Calculations on a neutral S vacancy (next to 3 Cr and 1 In) in AuInCr4S8 (F-43m) (28-atom cell, from the pure elements) with r2SCAN-L (remark: doubtful: it includes the strain energy of another functional's geometry) yield a formation energy of 2.58 eV.
With r2SCAN+SOC, we obtain for a neutral indium-on-antimony antisite (In_Sb) (site 1 of 4) in In₄GaPSb₄ (#8) (30-atom cell, from the pure elements) (remark: doubtful: it includes the strain energy of another functional's geometry) a formation energy of 1.55 eV.
Calculations on a neutral carbon vacancy (V_C) in Hf₂TiInC (#123) (30-atom cell, from the pure elements) with DFT (r2SCAN) yield a formation energy of 2.40 eV.
Calculations on a neutral In-on-Au antisite (next to 5 Au, 4 In and 1 Sn) in Au6In2Sn (C2/m) (27-atom cell, from the pure elements) with hybrid DFT (HSE06) (remark: doubtful: it includes the strain energy of another functional's geometry) yield a formation energy of 0.20 eV.
With PET-OMat-S (machine-learned potential), we obtain for a neutral gallium vacancy (V_Ga) (site 3 of 4) in Ga₄AlSb₅ (#8) (30-atom cell, from the pure elements) a formation energy of 1.98 eV.
Calculations on a neutral tellurium vacancy (V_Te) (8-fold site) in K₆MnTe₄ (#186) (44-atom cell, from the pure elements) with PET-OMat-S (machine-learned potential) yield a formation energy of 3.20 eV.
With hybrid DFT (HSE06), we obtain for a neutral As vacancy (4-fold site) in MoAs2 (Cmc21) (36-atom cell, As-rich) (remark: doubtful: it includes the strain energy of another functional's geometry) a formation energy of 3.37 eV.
Calculations on a neutral Zn vacancy in Zn2In3 (P63/mmc) (30-atom cell, Zn-rich) with DFT-PBEsol (remark: doubtful) yield a formation energy of 0.34 eV.
With hybrid DFT (HSE06), we obtain for a neutral oxygen vacancy (V_O) (6-fold site) in Sr₆NbO₈ (#225) (30-atom cell, from the pure elements) (remark: doubtful: it includes the strain energy of another functional's geometry) a formation energy of 6.67 eV.
With DFT (r2SCAN), we obtain for a neutral Yb-on-Cu antisite in YbCu4Al8 (Immm) (26-atom cell, from the pure elements) (remark: doubtful) a formation energy of 3.11 eV.
With r2SCAN+D3(BJ), we obtain for a neutral selenium vacancy (V_Se) (site 1 of 5) in In₅Ga₃Te₃Se₅ (#1) (32-atom cell, from the pure elements) a formation energy of 2.65 eV.
With DFT (r2SCAN), we obtain for neutral hydrogen at an interstitial site (Hᵢ) in Ni (#166) (27-atom cell, from the pure elements) a formation energy of 0.20 eV.